cesium sodium magnesium oxide CsNaMgO2 [No. 15] / hybrid DFT (HSE06) / unit cell dimension a: 6.614 Å / unit-cell parameter b: 10.46 Å / c lattice constant: 5.587 Å / mass per unit volume: 4.179 g/cm3 / ⟨dNN⟩: 2.277 Å / angle between the a and c axes of the conventional cell: 119.2 degrees
platinum nickel oxide PtNiO2, (11-20)-oriented film, around 7 Å in thickness, indices relative to the ordered structure's axes, outermost Ni exchanged for Cr / hybrid DFT (HSE06) (remark: doubtful: the result may have an error that comes from the set-up or the analysis) / largest on-site spin moment: 2.451 Bohr magnetons
Hf2Sn2S5Se3 [No. 6], As incorporated on the S sublattice (As_S) (site 2 of 5), substitution level 1/10 / HSE06+D3(BJ) / theoretical widest band gap in the vicinity of the Fermi level: 0.641 eV / theoretical highest occupied to lowest unoccupied eigenvalue gap: 0.000 eV
Sr3PbTe4 [P4/mmm], (110) surface, 13.1 Å film / DFT (LDA) (remark: doubtful: it includes the strain energy of another functional's geometry) / surface formation energy: 0.4 J/m^2
TiSiO4 (001) surface [No. 113], film thickness 17.1 Å / TASK / valence band maximum below the vacuum level: 5.0 eV
In2PAs (100) surface [No. 31], film thickness 8.5 Å / DFT (LDA) / E_vac − E_CBM: 4.2 eV
palladium zinc boride Pd6Zn2B [No. 225], (111) facet, film thickness 9.1 Å / BEEF-vdW / workfunction: 4.9 eV
TiAl2 [I41/amd], Ag substituting for Al (next to 8 Al and 4 Ti), 1 in 16 / optPBE-vdW / density of states within about 0.4 eV of the Fermi energy: 0.477 states/eV per atom
platinum selenide PtSe [No. 225] / SevenNet-l3i5 (machine-learned potential) / longitudinal acoustic velocity (polycrystalline average): 3.852 km/s / S-wave velocity of the polycrystalline material: 1.639 km/s / Debye temperature from elastic constants: 207.9 K
MnFe4Ge3 [Im-3m] / rVV10 / elastic tensor component C44: 116.9 GPa / highest phonon frequency at q = 0 for the cell used in the calculation: 300.5 cm⁻¹ / largest on-site spin moment: 2.638 Bohr magnetons / MCA energy (positive for easy-axis anisotropy): 0.000 meV/atom / magnetocrystalline anisotropy energy density (positive for an easy axis): 0.000 MJ/m³ / orbital moment of the most magnetic element: 0.024 Bohr magnetons
magnesium zinc tungsten oxide MgZn2WO6 [No. 146], neutral Mg vacancy defect (Vac_Mg), 40-atom supercell, elemental reference states / DFT-PBEsol / energy of formation: 8.2 eV
lanthanum platinum germanide La3Pt4Ge2 [No. 12], neutral La vacancy defect (Vac_La) (site 1 of 2), 27-atom supercell / DFT (r2SCAN) (remark: doubtful: the cell's symmetry or starting geometry may have kept it from a lower structure) / density of states within about 0.4 eV of the Fermi energy: 0.612 states/eV per atom
zirconium cobalt silicide Zr2CoSi2 [No. 12], (001) facet, film thickness 8.2 Å / DFT-PBEsol / density of states within about 0.2 eV of the Fermi energy: 0.907 states/eV per atom
calcium indium arsenide CaInAs [No. 129], (100) facet, film thickness 12.5 Å / WC (remark: doubtful) / workfunction: 3.7 eV
Sc4RhInGa2 [R-3m], (10-10) surface, 5.5 Å film / DFT (r2SCAN) / ⟨dNN⟩: 2.749 Å / film thickness (nucleus to nucleus): 4.405 Å / shortest nearest-neighbor distance: 2.506 Å
Hf6Si2P (10-10) surface [No. 189], film thickness 12.4 Å / DFT (r2SCAN) / workfunction: 3.9 eV
Bi3AsSe2 (010) surface [No. 15], film thickness 20.7 Å / DFT-PBEsol / theoretical bandgap: 0.0 eV
Ni-Au-Ga compound NiAu2Ga2 [No. 156] / DFT (r2SCAN) / average volume per atom: 17 Å3/atom
Sc3Ru3Ge2Si [No. 189], neutral Ru vacancy defect (Vac_Ru), 27-atom supercell / DFT (r2SCAN) / density of states within about 0.4 eV of the Fermi energy: 0.362 states/eV per atom
potassium iron oxide K6Fe2O5 [No. 8], H incorporated on the O sublattice (H_O) (site 2 of 3), substitution level 1/10 / DFT-PBEsol / total magnetization of the cell: 1 Bohr magnetons / largest on-site spin moment: 2.990 Bohr magnetons
lithium mercury aluminum selenide LiHg2AlSe4 [No. 82], neutral Hg antisite on the Li site (Hg_Li), 40-atom supercell, elemental reference states / optB88-vdW (remark: doubtful: it includes the strain energy of another functional's geometry) / energy of formation: 3.0 eV
Y-Pd-Cu compound Y4Pd3Cu [No. 25], neutral Y vacancy defect (Vac_Y) (next to 1 Cu and 6 Pd), 32-atom supercell / DFT (LDA) / density of states within about 0.4 eV of the Fermi energy: 0.691 states/eV per atom
Bi2SeO6 [No. 68] / DFT-PBEsol (remark: without LO-TO splitting) / highest phonon wavenumber at q = 0 (without LO–TO splitting): 825 cm⁻¹
Pd-Ga-Sn compound Pd4Ga3Sn [No. 146] / DFT-PBEsol / density of states within about 0.4 eV of the Fermi energy: 0.212 states/eV per atom